A selenium substitutional on oxygen (SeO) in baddeleyite-type hafnia (on the 4e site with 3 Hf + 1 O neighbours at a mean 2.19 Å) was studied in G₀W₀@r2SCAN + r2SCAN relaxation energies (remark: an unsure finite-size correction; the host's gap may be too narrow; not converged with the cell's size; not checked against measurements), where its (+4/+6) transition level above the valence band equals 0.62 eV and its (+2/+4) transition level above the valence band equals 1.61 eV.
Within HISS, a hafnium vacancy (VHf) in hafnium silicate [#141] (net spin 1 μB at charge +1 and 0 μB at charge 0) (remark: this method missed its lab check) is found to have a (0/+1) donor level above the valence band of 1.61 eV and a (0/+1) donor level below the conduction band of 6.60 eV.
An arsenic substitutional on titanium (AsTi) in tetragonal BTO was studied in r2SCAN with HSE06 band edges (remark: the perfect host is probably unstable at 0 K; the host's gap is unsure; this method missed its lab check), where its (-1/+1) transition level above the valence band equals 2.53 eV and its (-1/+1) transition level below the conduction band equals 0.78 eV.
A phosphorus substitutional on oxygen (PO) in IGZO [#10] (with its cations ordered, on the O site with 3 In + 1 Zn neighbours at a mean 2.12 Å, net spin 1 μB at charge +6 and 0 μB at charge +5) was studied in DD-r2SCAN (remark: it has rearranged away from the named sites; one charge is never the lowest (negative U); an unsure charge correction), where its (+5/+6) transition level above the valence band equals 0.96 eV and its (+5/+6) transition level below the conduction band equals 3.13 eV.
interstitial O in amorphous In-Ga oxide (In:Ga = 1:1) (at a site where it rests at charge 0 as a peroxide ion, with O bonded to In at 2.24 Å, In at 2.39 Å, In at 2.63 Å, and O bonded to In at 2.13 Å, In at 2.17 Å, Ga at 2.34 Å) was studied in DFT (r2SCAN) (remark: a learned potential made the glass; not checked against measurements, and a related check on crystals missed; one site in one model), where its (-2/0) transition level above the valence band equals 0.46 eV.
Within HISS, the oxygen interstitial next to the carbon interstitial (O(i)–C(i)) in silicon (net spin 1 μB at charge +1 and 0 μB at charge 0) (remark: this method missed its lab check) is found to have a (0/+1) donor level above the valence band of 0.58 eV and a (0/+1) donor level below the conduction band of 0.85 eV.
Within G₀W₀@r2SCAN + r2SCAN relaxation energies, a carbon substitutional on hafnium (CHf) in HZO [#4] (an ordered alloy) (remark: the carriers may be the host's own; a charge may not be stable; the host's gap may be too narrow; the carriers probably lie mostly on the host's atoms; not converged with the cell's size; not checked against measurements) is found to have a (+3/+4) transition level above the valence band of 0.70 eV.
Within dielectric-dependent range-separated hybrid r2SCAN, an adatom of Au on free-standing monolayer h-BN (remark: such values missed their lab check) is found to have a (0/+1) donor level above the valence band of 1.53 eV, a position of the +1/0 defect transition level relative to E_vac of -6.32 eV, a (-1/0) acceptor level above the valence band of 4.89 eV and a position of the 0/-1 defect transition level relative to E_vac of -2.96 eV.
Within hybrid DFT (HSE06), a zinc substitutional on indium (ZnIn) in InAl7N8 [#8] (an ordered alloy) (remark: a charge may not be stable; a lower state may be missing; the host's gap may be too narrow; not checked against measurements) is found to have a (0/+1) donor level above the valence band of 0.17 eV, a (0/+1) donor level below the conduction band of 4.38 eV, a (-1/0) acceptor level above the valence band of 0.85 eV and a (-1/0) acceptor level below the conduction band of 3.70 eV.
an extra Mg atom in organosilicate glass (SiCOH) with two methyl groups to three Si (mean over cells' lowest sites) was studied in HSE06 on r2SCAN geometries (remark: not checked against measurements; the glass is a bond-switching model), where its (0/+2) transition level above the valence band equals 4.11 eV.
The silicon interstitial (Si(i)) in bromellite (beryllium oxide) was studied in r2SCAN with HSE06 band edges (remark: a lower state may be missing; not converged with the cell's size; an unsure finite-size correction; the host's gap may be too narrow), where its (-4/-2) transition level above the valence band equals 7.53 eV and its (-4/-2) transition level below the conduction band equals 2.04 eV.
The boron interstitial (B(i)) in ferroelectric orthorhombic zirconium dioxide was studied in DD-RSH-CAM (remark: a lower state may be missing; this method missed its lab check), where its (-1/+3) transition level above the valence band equals 4.88 eV and its (-1/+3) transition level below the conduction band equals 1.59 eV.
N_O in amorphous In-Zn oxide (In:Zn = 2:1) (at an O site originally bonded to Zn at 2.07 Å, Zn at 2.10 Å, In at 2.17 Å, In at 2.32 Å) was studied in DFT (r2SCAN) (remark: a learned potential made the glass; not checked against measurements, and a related check on crystals missed; one site in one model; in a larger cell the conduction band may take its electrons), where its (-1/+1) transition level above the valence band equals 0.59 eV.
Within dielectric-dependent range-separated hybrid r2SCAN, a single hafnium atom adsorbed on a suspended InSe monolayer (remark: the same atoms are lower as another defect; such values missed their lab check) is found to have a (0/+1) donor level above the valence band of 1.21 eV, a (0/+1) donor level below the conduction band of 1.97 eV and a position of the +1/0 defect transition level relative to E_vac of -5.73 eV.
free-standing single layer of GaTe with one Ga atom missing was studied in dielectric-dependent range-separated hybrid r2SCAN (remark: such values missed their lab check), where its (-2/-1) double acceptor level above the valence band equals 2.95 eV, its (-2/-1) double acceptor level below the conduction band equals -0.11 eV and its position of the -1/-2 defect transition level relative to E_vac equals -3.14 eV.
Within r2SCAN+rVV10 with spin–orbit coupling, Se_Sn in free-standing monolayer 1T-SnSe2 (remark: an unsure charge correction; such values missed their lab check) is found to have a (0/+2) transition level above the valence band of -0.41 eV, a (0/+2) transition level below the conduction band of 1.48 eV and a position of the +2/0 defect transition level relative to E_vac of -6.70 eV.
Within hybrid DFT (HSE06), a nitrogen substitutional on selenium (NSe) in alpha-germanium selenide (remark: not converged with the cell's size; a charge may not be stable; not checked against measurements) is found to have a (0/+1) donor level above the valence band of 0.09 eV, a (0/+1) donor level below the conduction band of 1.26 eV, a (-1/0) acceptor level above the valence band of 0.16 eV and a (-1/0) acceptor level below the conduction band of 1.20 eV.
Within r2SCAN+rVV10 with HSE06 band edges, the phosphorus interstitial (P(i)) in GeAsSe [#52] (remark: a lower state may be missing; the guest may have taken a host atom's site; a charge may not be stable) is found to have a (+2/+3) triple donor level above the valence band of 0.13 eV, a (+2/+3) triple donor level below the conduction band of 2.14 eV, a (+1/+2) double donor level above the valence band of 0.62 eV and a (+1/+2) double donor level below the conduction band of 1.65 eV.
Within DFT (r2SCAN), a native carbon interstitial next to nitrogen on a lattice site (C(i)–N(C)) in carbon [#227] (in its lowest form at each charge) is found to have a (0/+1) donor level above the valence band of 0.21 eV, a pressure coefficient of ε(+1/0) − EV of 0 meV/GPa and a pressure coefficient of the energy separation from the (+1/0) level up to the CBM of 5 meV/GPa.
A magnesium substitutional on aluminum (MgAl) in α-aluminum oxide (in its lowest form at each charge) was studied in HSEsol (remark: not checked against measurements), where its (0/+1) donor level above the valence band equals 0.22 eV, its pressure coefficient of ε(+1/0) − EV equals -10 meV/GPa and its pressure coefficient of the energy separation from the (+1/0) level up to the CBM equals 60 meV/GPa.
Within HSE06 + a hydrogenic model with r2SCAN's band mass, the arsenic interstitial (As(i)) in indium antimonide (remark: an unsure finite-size correction; a lower state may be missing; spin-orbit coupling matters here, and is left out; this method missed its lab check) is found to have a (0/+1) donor level above the valence band of 0.36 eV and a (0/+1) donor level below the conduction band of 0.00 eV.
Within DFT (r2SCAN), Zn on Al's site next to a vacancy of N in wurtzite AlN [P63mc] (in its lowest form at each charge) (remark: not checked against measurements) is found to have a (0/+1) donor level above the valence band of 0.93 eV, a pressure coefficient of ε(+1/0) − EV of -30 meV/GPa and a pressure coefficient of the energy separation from the (+1/0) level up to the CBM of 72 meV/GPa.
Within G₀W₀@r2SCAN + r2SCAN relaxation energies, interstitial Ta in zinc-blende CdS [F-43m] (remark: a lower state may be missing; spin-orbit coupling matters here, and is left out; less sure for a partly filled d or f shell; an unsure finite-size correction; not converged with the cell's size; not checked against measurements) is found to have a (+4/+5) transition level above the valence band of 0.71 eV.
The manganese interstitial (Mn(i)) in anatase titanium dioxide [#141] was studied in hybrid DFT (HSE06) (remark: a lower state may be missing; less sure for a partly filled d or f shell; an unsure finite-size correction; the carriers may be the host's own; a charge may not be stable; the host's gap is unsure; this method missed its lab check), where its (+4/+7) transition level above the valence band equals 0.81 eV and its (+4/+7) transition level below the conduction band equals 2.88 eV.
Measurements on ZnS (zinc blende, F-43m) find a defect level above the valence band of 1.2 eV (for Cu, acceptor). Cu on Zn's site in zinc-blende ZnS [F-43m] (in its lowest form at each charge) was studied in hybrid DFT (HSE06) (remark: not checked against measurements), where its (-1/0) acceptor level above the valence band equals 1.07 eV, its pressure coefficient of ε(0/-1) − EV equals -9 meV/GPa and its pressure coefficient of the energy separation from the (0/-1) level up to the CBM equals 72 meV/GPa.
The carbon interstitial (C(i)) in cubic scandia [#206] was studied in r2SCAN with HSE06 band edges (remark: a lower state may be missing; an unsure finite-size correction; the host's gap may be too narrow), where its (+2/+4) transition level above the valence band equals 2.45 eV and its (+2/+4) transition level below the conduction band equals 3.24 eV.
Within r2SCAN with HSE06 band edges, the chlorine interstitial (Cl(i)) in magnesium aluminate spinel (remark: a lower state may be missing; not converged with the cell's size; the carriers may be the host's own; a charge may not be stable; the host's gap may be too narrow) is found to have a (+1/+2) double donor level above the valence band of 0.81 eV and a (+1/+2) double donor level below the conduction band of 6.37 eV.
Within r2SCAN with HSE06 band edges, interstitial Ti in Si2ON2 [Cmc21] (remark: a lower state may be missing; less sure for a partly filled d or f shell; a charge may not be stable; an unsure finite-size correction; the carriers may be the host's own; the host's gap may be too narrow; the guest may have taken a host atom's site) is found to have a (-3/-2) triple acceptor level above the valence band of 6.47 eV and a (-3/-2) triple acceptor level below the conduction band of 0.14 eV.
Within dielectric-dependent range-separated hybrid r2SCAN, W on S's site beside a vacancy of S in the same plane in free-standing monolayer 2H-WS2 (remark: such values missed their lab check) is found to have a (0/+1) donor level above the valence band of 0.82 eV, a (0/+1) donor level below the conduction band of 2.10 eV, a position of the +1/0 defect transition level relative to E_vac of -5.61 eV, a (-1/0) acceptor level above the valence band of 2.11 eV, a (-1/0) acceptor level below the conduction band of 0.82 eV and a position of the 0/-1 defect transition level relative to E_vac of -4.32 eV.
The aluminum interstitial (Al(i)) in 3R-molybdenum disulphide was studied in hybrid DFT (HSE06) (remark: a charge may not be stable; a lower state may be missing; this method missed its lab check), where its (+2/+3) triple donor level above the valence band equals 0.18 eV and its (+2/+3) triple donor level below the conduction band equals 1.15 eV.
Sn on Si's site in free-standing monolayer WSi2N4 was studied in dielectric-dependent range-separated hybrid r2SCAN (remark: an unsure charge correction; such values missed their lab check), where its (-2/-1) double acceptor level above the valence band equals 2.01 eV, its (-2/-1) double acceptor level below the conduction band equals 1.25 eV and its position of the -1/-2 defect transition level relative to E_vac equals -3.78 eV.
P on Se's site in wurtzite CdSe [P63mc] was studied in DD-RSH-CAM (remark: spin-orbit coupling matters here, and is left out; a lower state may be missing; this method missed its lab check), where its (+1/+3) transition level above the valence band equals 0.44 eV and its (+1/+3) transition level below the conduction band equals 1.66 eV.